First-principles data

1. monoclinic HfO2 [P21/c], Lu on Hf's site next to S on O's site, in its lowest form at each charge: HSE06 (remark: not checked against measurements) lowest principal value of the elastic dipole (positive if it expands the crystal) (charge +3, Fermi level at the valence band top) 9.1 eV, middle principal value of the elastic dipole (positive if it expands the crystal) (charge +3, Fermi level at the valence band top) 21.9 eV, highest principal value of the elastic dipole (positive if it expands the crystal) (charge +3, Fermi level at the valence band top) 23.0 eV
2. β-Ga2O3, complex of a substitutional Sn impurity at the Ga site and a substitutional Zn impurity at the Ga site, in its lowest form at each charge: HSE06 (remark: the supercell may bias an open shell's anisotropy; not checked against measurements) lowest principal value of the elastic dipole (positive if it expands the crystal) (charge +1, Fermi level at the valence band top) 9.4 eV, middle principal value of the elastic dipole (positive if it expands the crystal) (charge +1, Fermi level at the valence band top) 11.8 eV, highest principal value of the elastic dipole (positive if it expands the crystal) (charge +1, Fermi level at the valence band top) 12.7 eV
3. α-Al2O3, complex of a substitutional Y impurity at the Al site and an O vacancy, in its lowest form at each charge: HSE06 (remark: not checked against measurements) lowest principal value of the elastic dipole (positive if it expands the crystal) (charge 0) 8.4 eV, middle principal value of the elastic dipole (positive if it expands the crystal) (charge 0) 18.3 eV, highest principal value of the elastic dipole (positive if it expands the crystal) (charge 0) 19.5 eV
4. wurtzite GaN [P63mc], complex of a substitutional Mn impurity at the Ga site and a F interstitial, in its lowest form at each charge: DD-r2SCAN (remark: not checked against measurements) lowest principal value of the elastic dipole (positive if it expands the crystal) (charge -1, Fermi level at the valence band top) 8.8 eV, middle principal value of the elastic dipole (positive if it expands the crystal) (charge -1, Fermi level at the valence band top) 11.7 eV, highest principal value of the elastic dipole (positive if it expands the crystal) (charge -1, Fermi level at the valence band top) 15.1 eV